At the HSE06 on r2SCAN geometries level, an In atom (neighbours O at 2.02, 2.09, 2.13, 2.24, 2.30 and 2.46 Å; nearest metal Ga at 2.98 Å; 3.12 Å from the defect) at interstitial H (charge 0; as H on metal; nearest metals Zn at 1.8 Å, Ga at 2.0 Å, Zn at 2.7 Å, In at 3.1 Å and Ga at 3.1 Å) in amorphous InGaZnO4 (cooled at 270 K/ps) (remark: a learned potential made the glass; the structure isn't a minimum in HSE06; this method's Ga and In couplings were 30 to 70% too small in two measured radicals; the isotropic part lacks core polarization; this form is never the stable one in HSE06) shows a Fermi contact term for ¹¹⁵In of -28.2 MHz, a smallest-magnitude principal value of the ¹¹⁵In hyperfine tensor of -27.6 MHz, a principal hyperfine parameter Aii of ¹¹⁵In (second largest in magnitude) of -27.9 MHz and a largest-magnitude eigenvalue of the In-115 hyperfine matrix of -29.0 MHz.